First-principles data

According to HSE, Mg on Al's site next to Ti on Al's site in wurtzite AlN (P63mc) (charge +1, spin 1/2, about Cs symmetry, nucleus: Al with 4 N at 1.89 Å, 2.87 Å from the atom with the most spin) (remark: rough, as it's sensitive to the k-mesh; the isotropic part lacks core polarization) has a ²⁷Al isotropic hyperfine coupling constant of 8.61 MHz and a ²⁷Al dipolar hyperfine coupling b (A<sub>∥</sub> = a<sub>iso</sub> + 2b) of 0.45 MHz.
According to PBEsol on r2SCAN geometries, sodium interstitial in amorphous Ti<sub>35</sub>Al<sub>15</sub>N<sub>50</sub> (initial guess: largest voids, structure relaxed, mean across sites) (remark: not checked against measurements; a learned potential made the glass; the glass settled further at some sites) has an E<sub>sol</sub> vs. bulk Na of 0.37 eV.
According to binary-encounter-Bethe (BEB) theory on G0W0 levels//ωB97X-D3(BJ), gaseous LuCl (name: lutetium monochloride) (remark: not checked against measurements) has an electron-impact ionisation rate coefficient for Maxwellian electrons at kT = 2 eV of 1.2e-15 m³/s, an electron-impact ionisation rate coefficient for Maxwellian electrons at kT = 3 eV of 5.7e-15 m³/s, an electron-impact ionisation rate coefficient for Maxwellian electrons at kT = 5 eV of 2.4e-14 m³/s and an electron-impact ionisation rate coefficient for Maxwellian electrons at kT = 10 eV of 8.6e-14 m³/s.
At the ωB97M-V/SMD//B3LYP-D4 with 12 explicit outer waters level, [Mn(C<sub>2</sub>H<sub>7</sub>O<sub>7</sub>P<sub>2</sub>)(H<sub>2</sub>O)<sub>4</sub>]⁺ dissolved in water (octahedral, sextet, ligand bound by 2 phosphoryl O, protonated at alcohol O and phosphoryl O ×3; ligand, in any protonation state: 1-hydroxyethane-1,1-diphosphonate) (remark: a species often fell apart among outer waters) shows a total IAO charge on the outer water molecules of 0.38 e.
At the RPBE at r2SCAN's lattice level, the hafnium-aluminum pair (Hf<sub>Y</sub>–Al<sub>Y</sub>) in cubic yttrium(III) oxide (charge +1, C1 symmetry, local vibrational mode: the highest of 2 found about its light atoms, mainly a stretch of O-Al) (remark: its lab check passed, but had no case like this; the structure may be metastable in r2SCAN) shows a harmonic frequency of 654 cm⁻¹.
According to r²SCAN, substitutional molybdenum on the gallium site (Mo<sub>Ga</sub>) in β-gallia (gallium site having 4 oxygen neighbours, mean distance 1.84 Å, excess of spin-up over spin-down worth 0 μB at charge +3 and 1 μB at charge +2, charge +2 relaxed to a metastable form) (remark: this method missed its lab check) has a transition level ε(+2/+3) measured from the VBM of 1.02 eV and a transition level ε(+2/+3) measured down from the CBM of 2.00 eV.
According to r2SCAN+rVV10, the band of the C-H stretch of CH2 bonded to C and N (the lower in wavenumber of 2 such; 3 modes per cell) at the reacting site after the step O-H* + Hf(NEt2)4 → O-Hf(NEt2)3* + HNEt2 on alpha-cristobalite SiO<sub>2</sub> (101) surface carrying 4.9 × 10¹⁴ single silanols/cm² (cell area 1.6 nm²) (remark: such values missed their lab check in r2SCAN+rVV10; the product may have lower forms) has a harmonic wavenumber of the lowest mode in the band of 2918 cm⁻¹, a highest harmonic frequency in the band of 2934 cm⁻¹, a harmonic IR band position for out-of-plane polarization of 2923 cm⁻¹ and an infrared absorption wavenumber (harmonic approx., in-plane field) of 2930 cm⁻¹.
At the PW6B95-D3(BJ)//ωB97X-D3(BJ) level, the ligand-exchange pathway from PtCl2(CO)2 + Al(C2H5)3 to Pt(C2H5)Cl(CO)2 + Al(C2H5)2Cl in the gas phase (remark: not checked against measurements) shows a heat of reaction ΔH at 298 K of -122.2 kJ mol⁻¹.
According to r2SCAN+rVV10, antipolar orthorhombic (Pbca) Hf0.5Zr0.5O2 with N on 3.12% of the anion sites and F on 3.12% of the anion sites (fully relaxed, single Hf<sub>16</sub>Zr<sub>16</sub>O<sub>60</sub>N<sub>2</sub>F<sub>2</sub> SQS) has an effective coordination number of Hf of 6.8, a d<sub>mean</sub>(Hf), bond length of 2.137 Å, an effective coordination number of Zr of 6.8, a d<sub>mean</sub>(Zr), bond length of 2.150 Å, an effective coordination number of O of 3.4 and a d<sub>mean</sub>(O), bond length of 2.140 Å.
According to TASK, the near-interfacial S_Si defect with H incorporated in Si<sub>3</sub>N<sub>4</sub>-on-Si(001) (3.3 Å deep in Si, measured from interface 1) (remark: one site in one model; includes a wider rearrangement of the stack; the same calculation in HSE06 missed its lab check) has a trap energy E<sub>T</sub> − E<sub>V</sub> for the +1/0 transition, referenced to the Si valence band of 0.33 eV and a trap energy E<sub>T</sub> − E<sub>V</sub> for the 0/-1 transition, referenced to the Si valence band of 0.80 eV.
At the CCSD(T)//ωB97X-D3(BJ) level, the gas-phase ligand-exchange reaction MoO<sub>2</sub>Br<sub>2</sub> + TiCl<sub>4</sub> → MoO<sub>2</sub>BrCl + TiBrCl<sub>3</sub> (remark: not checked against measurements) shows a heat of reaction ΔH at 298 K of 4.3 kJ mol⁻¹.
According to binary-encounter-Bethe (BEB) theory on G0W0 levels//ωB97X-D3(BJ), gaseous SbH2(OiPr) (name: dihydrido(isopropoxo)antimony) (remark: not checked against measurements) has an electron-impact ionisation rate coefficient for Maxwellian electrons at kT = 2 eV of 4.1e-16 m³/s, an electron-impact ionisation rate coefficient for Maxwellian electrons at kT = 3 eV of 3.4e-15 m³/s, an electron-impact ionisation rate coefficient for Maxwellian electrons at kT = 5 eV of 2.2e-14 m³/s and an electron-impact ionisation rate coefficient for Maxwellian electrons at kT = 10 eV of 1.1e-13 m³/s.
At the optB88-vdW//rev-vdW-DF2 level, the reaction Ir(acac)(CO)2* → Ir(CO)2* + acac* on Ir(211) precovered with 6.6 CH3 per nm² (1.82 nm² cell, acac: acetylacetonate) (remark: the same calculation in rev-vdW-DF2 missed its lab check on clean surfaces' barriers) shows an activation energy from the adsorbed reactant of 0.16 eV, a transition-state energy referenced to the vapour-phase reactant of -1.30 eV and a change in transition-state energy from the clean surface, with both energies relative to the gas of 2.90 eV.
At the rev-vdW-DF2//r2SCAN+rVV10 level, the reaction N-H* + InMe3 → N-InMe2* + CH4 (first ligand exchange) on θ-TaN(0001) capped by a complete NH layer in place of the next N plane (0.89 nm² surface cell) (remark: not checked against measurements; a structure isn't fully relaxed; its electronic state is in doubt) shows a reaction energy excluding product desorption (separated reactants to adsorbed products) of -1.14 eV and a desorption energy of the gaseous product of 0.16 eV.
According to r2SCAN+rVV10, the band of the symmetric Co-C stretch of CH bonded to two C and Co (one mode per cell) at the reacting site after the step CoCp(CO)2 → Co(C5H5)(CO)* + CO* on bare Rh(111) (1.0 nm² cell) (remark: not checked against measurements; the product may have lower forms) has an integrated IR absorption intensity per cell, polarised along the surface normal of 0.7 km/mol.
At the rev-vdW-DF2 on r2SCAN+rVV10 geometries level, one triplet O2 molecule in GeSe<sub>2</sub> with an amorphous structure (remark: not checked against measurements; a learned potential made the glass; the search can miss sites where the gas takes an electron or reacts) shows an incorporation energy at the lowest-energy site (relative to the isolated gas species, negative if bound, median of 5 supercells) of -0.23 eV.